First-principles data

Formula  Symmetry  System  Functional  Remark  Result
the reaction N(CH3)2* → CH3NCH2* + H* on Co/Si-terminated CoSi(100)  -  -  rev-vdW-DF2  this method missed its lab check  activation barrier from the adsorbed reactant 0.79 eV
Si–O bond-breaking step in the wet etching of SiO2 (modeled by the Si(OSiH3)(OH)2-OSiH3 cluster) by CH3COOH(aq)  -  extra explicit waters: 3, etchant: 1 M, mechanism: associative  LC-ωPBE-D3(BJ)/SMD//B3LYP-D4  this method missed its lab check; in ωB97M-V/SMD it lies below a neighboring minimum, so is no barrier from that side  Gibbs energy of the second transition state relative to the separated reactants (H transfer, 25 °C) 70.1 kJ/mol
beta-N4Si3  P6_3/m, no. 176  silicon monovacancy (V_Si), direction-averaged, q = -4, n_def = 1e20 cm⁻³, carrier-phonon scattering not included  r2SCAN + T-matrix and Boltzmann transport  this method missed its lab check on dopants that give free carriers; the defect's scattering is probably a little low; this method makes the pure crystal's conductivity far too high; a defect's relative effect may be much too large; a lower structure may have been missed; this charge state may not be the stable one  reduction of the lattice thermal conductivity at 300 K 59 %
orthorhombic NbNiSi  Pnma, no. 62  DFT-r2SCAN optimised structure, b0 < a0 < c0  PBEsol + Boltzmann transport with a constant mean free path  the same calculation in r2SCAN missed its lab check  apparent carrier density from the size of the mean Hall coefficient at 295 K 4.22 ×10²² cm⁻³; Hall mobility at 295 K per nm of mean free path 0.837 cm²/(V s)